{"compound": "zinc-blende CdTe", "system": "Cr_{Cd}", "method": "HSE", "remark": "this method missed its lab check on levels", "zero-phonon transition energy for hole capture by the q = -1 defect [eV]": 1.29, "lattice reorganization energy λ (h⁺ capture, initial q = -1) [eV]": 0.15, "average phonon energy ⟨ħω⟩ for hole trapping at a defect of charge -1 [meV]": 17, "lower limit on the Huang–Rhys factor for hole capture by a center of charge -1": 9.3, "classical barrier ΔEb for non-radiative hole capture in the -1 charge state [eV]": 2.08, "Eem (radiative h⁺ capture, initial charge -1) [eV]": 1.13}
{"compound": "B-Nb2O5", "system": "B_{O}, site 8f (2 × Nb, mean bond length 1.94 Å)", "method": "HSE", "remark": "a lower state may be missing; an unsure finite-size correction", "zero-phonon transition energy for hole capture by the q = +4 defect [eV]": 3.26, "lattice reorganization energy λ (h⁺ capture, initial q = +4) [eV]": 0.96, "average phonon energy ⟨ħω⟩ for hole trapping at a defect of charge +4 [meV]": 93, "lower limit on the Huang–Rhys factor for hole capture by a center of charge +4": 10.3, "classical barrier ΔEb for non-radiative hole capture in the +4 charge state [eV]": 1.39, "Eem (radiative h⁺ capture, initial charge +4) [eV]": 2.30}
{"compound": "rhombohedral TiBaO3", "system": "W_{Ti}", "method": "DD-RSH-CAM", "zero-phonon transition energy for hole capture by the q = +1 defect [eV]": 3.75, "lattice reorganization energy λ (h⁺ capture, initial q = +1) [eV]": 1.27, "average phonon energy ⟨ħω⟩ for hole trapping at a defect of charge +1 [meV]": 81, "lower limit on the Huang–Rhys factor for hole capture by a center of charge +1": 15.5, "classical barrier ΔEb for non-radiative hole capture in the +1 charge state [eV]": 1.22, "Eem (radiative h⁺ capture, initial charge +1) [eV]": 2.49}
{"compound": "ordered Ga0.25Al0.75P", "space_group": "P-43m, #215", "system": "Co_{i}, atomically ordered alloy", "method": "r2SCAN with HSE06 band edges", "remark": "a lower state may be missing", "zero-phonon transition energy for hole capture by the q = 0 defect [eV]": 1.69, "lattice reorganization energy λ (h⁺ capture, initial q = 0) [eV]": 0.34, "emission FWHM at room temperature for hole capture in charge state 0 [eV]": 0.32}